DFT results

tetragonal strontium hydride bromide (space group P4/nmm, #129) | r2SCAN | mean Sr Bader volume: 18.8 Å3 | mean H Bader volume: 11.9 Å3 | mean Br Bader volume: 34.8 Å3
hexagonal ZrTiCS (space group P-6m2, #187) | r2SCAN | ρλ product along the least favorable axis: 57.1 ×10⁻¹⁶ Ω m²
orthorhombic Sr-Ca-Al compound Sr2Ca5Al2 (space group Cmce, #64) | r2SCAN | mean Sr Bader volume: 53.2 Å3 | mean Ca Bader volume: 27.0 Å3 | mean Al Bader volume: 61.6 Å3
tetragonal Sc-Hf-Ga compound ScHf3Ga12 (space group P4mm, #99) | r2SCAN | ρλ product along the least favorable axis: 34.0 ×10⁻¹⁶ Ω m²
tetragonal Ca-Mg-Rh compound Ca2MgRh2 (space group P4/mbm, #127) | r2SCAN | real relative permittivity (n² − k²) at 633 nm: 0.65 | ε2 at 633 nm: 19
rhombohedral bismuth scandate (space group R3c, #161) | r2SCAN shifted to the HSE06 gap + spin-orbit coupling | lowest photon energy with direct absorption coefficient α_dir ≥ 1 μm⁻¹: 3.89 eV | computed onset–gap separation (E_onset − E_gap): 0.07 eV | lowest photon energy with direct absorption coefficient α_dir ≥ 10 μm⁻¹: 4.00 eV | α_dir(589 nm): 0.00 per μm | ideal solar conversion efficiency of a 0.5 micron thick PV cell without phonon-assisted absorption: 0.1 %
monoclinic Sr3Ac2N4 (strontium actinium nitride) (space group C2/m, #12) | r2SCAN | imaginary dielectric function ε2 (interband only) at 0.5 eV: 6.9 | imaginary dielectric function ε2 (interband only) at 0.75 eV: 6.1 | imaginary dielectric function ε2 (interband only) at 1 eV: 6.4 | imaginary dielectric function ε2 (interband only) at 1.25 eV: 5.2 | imaginary dielectric function ε2 (interband only) at 1.5 eV: 4.2 | imaginary dielectric function ε2 (interband only) at 2 eV: 4.6
tetragonal Cr-Ru-Rh compound Cr3RuRh2 (space group P4/mmm, #123) | r2SCAN | average Cr Bader charge: 0.78 e | average Ru Bader charge: -0.73 e | average Rh Bader charge: -0.80 e